r²SCAN run on AgCu2TeO6 (space group C2/c) finished: enthalpy of formation = -0.67 eV atom⁻¹
r²SCAN+U run on Mn5SnO8 (space group P1) finished: enthalpy of formation = -1.94 eV atom⁻¹
r²SCAN run on sigma-phase Nb2Al finished: enthalpy of formation = -0.35 eV atom⁻¹
r²SCAN run on Mg2TiIr3 (space group Cmmm) finished: enthalpy of formation = -0.71 eV atom⁻¹
r²SCAN run on Zr3In (space group Pm-3n) finished: enthalpy of formation = -0.28 eV atom⁻¹
r²SCAN+rVV10 run on Sr8Pd2P (space group C2/m) finished: enthalpy of formation = -0.43 eV atom⁻¹
r²SCAN+U run on Na2LiNiCl6 (space group P1) finished: enthalpy of formation = -1.46 eV atom⁻¹
r²SCAN run on SrYbAl3O7 (space group Cmm2) finished: enthalpy of formation = -3.33 eV atom⁻¹
r²SCAN run on Ti8GeSb2 (space group C2/m) finished: enthalpy of formation = -0.42 eV atom⁻¹
r²SCAN+rVV10 run on Cm2Br5 (space group P21/m) finished: enthalpy of formation = -1.97 eV atom⁻¹
r²SCAN+U+rVV10 run on Sn2W3Cl14 (space group P1) finished: enthalpy of formation = -1.03 eV atom⁻¹
r²SCAN+rVV10 run on Cs2KAcCl6 (space group P21/c) finished: enthalpy of formation = -2.56 eV atom⁻¹
r²SCAN+rVV10 run on RbTl2BiBr6 (space group R3) finished: enthalpy of formation = -1.08 eV atom⁻¹
r²SCAN+rVV10 run on K3SbBr6 (space group P21/c) finished: enthalpy of formation = -1.47 eV atom⁻¹
r²SCAN run on Na4CaH6 (space group Cmcm) finished: enthalpy of formation = -0.36 eV atom⁻¹
r²SCAN+U run on Mn(HF2)2 (space group Fddd) finished: enthalpy of formation = -2.22 eV atom⁻¹